Simulation summary

When tetragonal HfPd5Cu2 [I4/mmm] is calculated with r2SCAN, the resistivity × MFP, worst axis is 42.0 ×10⁻¹⁶ Ω m².
When hexagonal La10Sn3As3 [P-62m] is calculated with r2SCAN, the bulk modulus B0 is 55 GPa.
We ran r2SCAN+U shifted to the HSE06 gap on monoclinic Mn2FeTa6O18 [C2/m] and found that its refractive index along the b axis at 589 nm is 2.33, its 589 nm refractive index for polarization 54° off the c-axis is 2.35 and its refractive index at 589 nm in a direction 20° from the a axis is 2.37.
When orthorhombic TlBa4SbO8 [Cmmm] is calculated with r2SCAN shifted to the HSE06 gap, the static refractive index n(0) is 1.99, the high-frequency dielectric constant is 3.95, the index of refraction n for 589 nm light is 2.04, the long-wavelength birefringence is 0.092, the birefringence value (Δn) at λ = 589 nm is 0.104 and the νd is 28.
When hexagonal GdCd2 [P6/mmm] is calculated with r2SCAN, the Im ε_inter at ħω = 3 eV is 9.6 and the Im ε_inter at ħω = 5 eV is 7.4.
When trigonal KTlPuBr6 [P-31c] is calculated with r2SCAN+rVV10, the electron DOS effective mass is 9.8 m0, the NC (300 K) is 7.8e+20 cm^-3, the energy difference from the first conduction band to the next with the same spin is 0.00 eV, the separation between the spin-up and spin-down conduction band minima is 1.17 eV, the effective mass of holes is 1.3 m0 and the density of states effective mass of holes is 0.95 m0.
We ran r2SCAN+rVV10 on monoclinic RbTiPo2 [C2/c] and found that its electron DOS effective mass is 5.2 m0, its NC (300 K) is 3e+20 cm^-3, its energy difference from the first conduction band to the next with the same spin is 0.25 eV, its effective mass of holes is 6.9 m0, its density of states effective mass of holes is 13 m0 and its valence band effective density of states Nv at room temperature is 1.1e+21 cm^-3.
When monoclinic La4IrSn [P21/m] is calculated with r2SCAN, the V/N is 33 Å^3/atom.
When K8Sb2Te [Immm] is calculated with r2SCAN+rVV10, the electron DOS effective mass is 0.21 m0, the NC (300 K) is 2.3e+18 cm^-3, the CB1–CB2 separation is 0.90 eV, the effective mass of holes is 3.2 m0, the density of states effective mass of holes is 5.3 m0 and the valence band effective density of states Nv at room temperature is 3.1e+20 cm^-3.
When monoclinic Mg2Ge3O8 [C2/m] is calculated with r2SCAN, the mh* along b is 2.8 m0, the effective hole mass along a direction tilted 23° from the normal to the b–c plane is 4.4 m0 and the effective hole mass along a direction tilted 23° from the c axis is 11 m0.
When tetragonal MgZrTi [P4/nmm] is calculated with r2SCAN, the electron occupation of the 4d subshell per zirconium atom is 3.4, the occupied Zr 4d band center relative to the Fermi level is -1.31 eV, the electron occupation of the 3d subshell per titanium atom is 2.9 and the occupied Ti 3d band center relative to the Fermi level is -1.17 eV.
When rhombohedral CoMn3O8 [R-3m] is calculated with r2SCAN+U, the heat of formation is -1.5 eV/atom.
We ran r2SCAN on orthorhombic Hf6FeCo5 [Immm] and found that its modulus of the Hf atomic spin moment with SO coupling is 0.22 μ_B, its modulus of the Fe atomic spin moment with SO coupling is 1.33 μ_B, its modulus of the Co atomic spin moment with SO coupling is 1.39 μ_B and its net spin magnetic moment including spin–orbit interaction is 5.01 μB per formula unit.
We ran r2SCAN on monoclinic Na2Si3O7·H2O [P21/c] and found that its electron effective mass is 0.52 m0.
When cubic ErPtBi [F-43m] is calculated with r2SCAN, the heat of formation is -1.2 eV/atom.
We ran r2SCAN on tetragonal NbFe3Ni12 [P4/mmm] and found that its maximum integrated spin magnetization within an atomic sphere is 3.26 μ_B.
When triclinic Sr4PdTi3O12 [P-1] is calculated with r2SCAN shifted to the HSE06 gap, the refractive index at 589 nm for light polarized along c is 2.52, the refractive index at 589 nm in a direction 31° from the a axis is 2.58 and the refractive index at 589 nm in a direction 31° from the b axis is 2.58.
When Sc2HfTiN4 [P2/m] is calculated with r2SCAN, the reflection dip wavelength λ_dip is 520 nm and the reflectivity at the dip is 10 %.
When Cu3Au4Al2 [C2/m] is calculated with r2SCAN, the plasma energy is 8.19 eV, the vF,rms is 11.8 ×10⁵ m/s, the electrical resistivity times electron MFP is 8.76 ×10⁻¹⁶ Ω m², the minimum plasma frequency is 7.83 eV, the maximum plasma energy ħω_p is 8.65 eV and the ρ × λ (best axis) is 7.98 ×10⁻¹⁶ Ω m².
When orthorhombic FeAs2O [Pmc21] is calculated with r2SCAN+rVV10 (remark: elastically unstable), the theoretical density is 4.83 g/cc.
We ran r2SCAN on tetragonal HfPd7Ga2 [I4/mmm] and found that its electron occupation of the 5d subshell per hafnium atom is 2.7, its occupied Hf 5d band center relative to the Fermi level is -3.42 eV, its electron occupation of the 4d subshell per palladium atom is 9.3, its occupied Pd 4d band center relative to the Fermi level is -3.33 eV, its electron occupation of the 4s subshell per gallium atom is 1.2 and its occupied Ga 4s band center relative to the Fermi level is -7.21 eV.
When monoclinic Ag2CrV2S6 [C2/m] is calculated with r2SCAN, the total magnetic moment per atom is 0.0 μB/atom.
We ran r2SCAN+U+rVV10 on monoclinic HgFeCl2 [C2/m] and found that its mean net atomic charge of Hg from Bader analysis is 0.02 e, its mean net atomic charge of Fe from Bader analysis is 1.35 e and its mean net atomic charge of Cl from Bader analysis is -0.69 e.
We ran r2SCAN on tetragonal Sn2OF2 [P42/nmc] and found that its electric field gradient Vzz at Sn is -31.3 ×10²¹ V/m², its asymmetry parameter of the electric field gradient at Sn is 0.27, its electric field gradient Vzz at O is 3.62 ×10²¹ V/m², its asymmetry parameter of the electric field gradient at O is 0.20, its O NQCC (absolute value) is 2.24 MHz and its O NQR frequency ν_NQR (highest line) is 0.668 MHz.